DFT results

* ordered CdTe0.5Se0.25S0.25 in I-4, No. 82: an estimate of the branch point (r2SCAN) branch-point energy E_BP above the valence-band edge 1.07 eV
* Mg3P2(100) covered by rock-salt NbN(100): r2SCAN+rVV10 d_min (film–substrate) 2.11 Å, interface dipole 0.488 eV
* Mg3P2(110) covered by NbSe2(0001): r2SCAN+rVV10 d_min (film–substrate) 2.33 Å, interface dipole 1.27 eV
* LuCl(OH)2 bilayer: r2SCAN+rVV10 work of separation 0.780 J m-2, shear-mode force constant per unit area 45.7 GPa/nm, interlayer gap between outermost atomic planes 0.936 Å